Task: estimate the DFT-r2SCAN result for an O atom (bonded to 3 Ga and 1 Zn; to 2 Ga and 1 Zn without the defect; 2.51 Å from the defect) at an O vacancy (charge +2; the missing O was bonded to 3 Ga; nearest metals Ga at 1.9 Å, Ga at 2.8 Å, Ga at 2.9 Å, Ga at 3.1 Å and Ga at 3.6 Å) in a-GaZnO (Ga:Zn = 5:1) (remark: not checked against measurements; a learned potential made the glass; includes a lasting rearrangement of the glass; without the cell's charged background, about 0.2 eV higher per unit of positive charge; with the core hole its sign may differ).
Answer: initial-state O 1s binding-energy shift (relative to its element's mean in the defect-free film) 0.67 eV and initial-state O 1s binding-energy shift (relative to the same atom without the defect) 1.04 eV

Q: What does HSE06 (relaxed in HSE06) give for the F_O defect in a-In-Ga-Zn-O with a cation ratio of In:Ga:Zn = 4:1:1 (remark: a learned potential made the glass; not checked against measurements; a lower hop is often missed; one hop doesn't show how mobile it is)?
A: The standard deviation over sites of the lowest single-hop barrier (charge +1, F moves to another place) is 0.56 eV.

Q: What does transition-state theory on PBEsol with r2SCAN+rVV10's prefactor give for a single Mn adatom at a close-packed step of Au(100) (remark: the same calculation in r2SCAN+rVV10 missed its lab check on barriers)?
A: The rate per path of descending the step by a hop (25 °C) is 3e-06 s⁻¹, the rate per path of descending the step by a hop (100 °C) is 0.013 s⁻¹, the rate per path of descending the step by a hop (250 °C) is 200 s⁻¹ and the rate per path of descending the step by a hop (400 °C) is 40000 s⁻¹.

Q: What does PBE0-D3(BJ)//ωB97X-D3(BJ) give for the product complex of the gas-phase ligand exchange ScCp2Cl + GeH4 → ScHCp2 + GeH3Cl (singlet state) (remark: not checked against measurements)?
A: The enthalpy at 298 K relative to the separated reactants is 79.1 kJ/mol.

Q: What does DFT-HSE06 give for the $\mathrm{C_{O}}$ defect in O1 Zn1 (N↑ − N↓ equivalent to 3 μB at q = +1 and 2 μB at q = 0) (remark: one charge is never the lowest (negative U); such barriers missed their lab check, and real ones can be far lower)?
A: The Marcus capture barrier (electron capture at charge +1) is 0.06 eV, the classical capture barrier from the configuration-coordinate curves (hole capture at charge 0) is 0.12 eV and the Marcus capture barrier (hole capture at charge 0) is 0.08 eV.

Task: estimate the RPBE result for Pb diffusion along the coincidence interface of Rh(111) with Al-terminated α-Al2O3(0001) (matched at 3:1 surface cells, rotated by 30°, Al2O3 strained by -2.2% and -2.2%) (remark: the same calculation in r2SCAN missed its lab check; an idealized interface; the cell's two interfaces act on each other across the thin layer).
Answer: energy of the substitutional Pb above the most stable state of Pb there 0.00 eV and energy of the pair of substitutional Pb and a vacancy on Rh sites above the most stable state of Pb there 0.32 eV

Q: What does r2SCAN+rVV10 give for a 6-atom Fe cluster on the bare AlN(10$\bar{1}$0) surface (no chemical reaction with the support) (remark: this method missed its lab check; a larger cell may hold a lower, longer shape; the flat form isn't level)?
A: The energy of the heaped or upright form less the flat-lying form is 0.22 eV.

Q: What does r2SCAN+rVV10 give for the reaction Al(CH3CN)* + CH3CN(g) → Al(CH3CN)2* at a top Al atom (originally bonded to 3 F and 3 O) on fluorinated α-Al2O3(0001), with 10.2 F per nm² (in a rebuilt form of the surface, 1.37 nm² cell) (remark: not checked against measurements; a state may be metastable; the surface has many rebuilt forms, and lower ones may exist)?
A: The reaction energy of the ligand's uptake is -1.00 eV.

Task: estimate the DFT-r2SCAN result for interstitial Co in amorphous Ta$_{2}$O$_{5}$ (charge state +1, averaged over the lowest-energy site in each cell) (remark: a learned potential made the glass).
Answer: Bader charge of Co 1.00 e and net spin moment 2 μB

Task: estimate the transition-state theory on HSE06//r2SCAN+rVV10 with r2SCAN+rVV10's prefactor result for a single Na adatom on Si(100)-(2×1), with one OH and one H on each dimer, and every OH on the same side of the row (remark: the same calculation in r2SCAN+rVV10 missed its lab check on barriers; may depend on the cell and k-mesh).
Answer: rate per path of hopping in the easiest direction (25 °C) 490000 s⁻¹, rate per path of hopping in the easiest direction (100 °C) 1.2e+07 s⁻¹, rate per path of hopping in the easiest direction (250 °C) 4.4e+08 s⁻¹ and rate per path of hopping in the easiest direction (400 °C) 3.3e+09 s⁻¹

Q: What does DFT-r2SCAN give for diffusion of interstitial fluorine in N5 Ta4 [I4/m, tetragonal] (along the migration path, F displaces a host N atom and occupies its site) (remark: not checked against measurements; one hop wasn't confirmed by a DFT saddle, so a barrier may be higher)?
A: The migration barrier for diffusion along [001] (without zero-point energy) is 2.90 eV and the migration barrier for diffusion along [001] (with zero-point energy) is 2.90 eV.

Task: estimate the LC-ωPBE-D3(BJ)/SMD//B3LYP-D4 with no outer waters result for the aqueous conversion of [Hf(C6H12NO3)(OH)(H2O)2] (capped octahedral, singlet, ligand bound by 3 alcohol O and 1 amine N) to [Hf(C6H13NO3)(OH)2] (octahedral, singlet, ligand bound by 2 alcohol O, 1 alcohol OH and 1 amine N, protonated at coordinated alcohol O) (balanced by liquid water; ligand, in any protonation state: triethanolamine) (remark: not checked against measurements).
Answer: standard Gibbs energy change at 25 °C -5.4 kJ/mol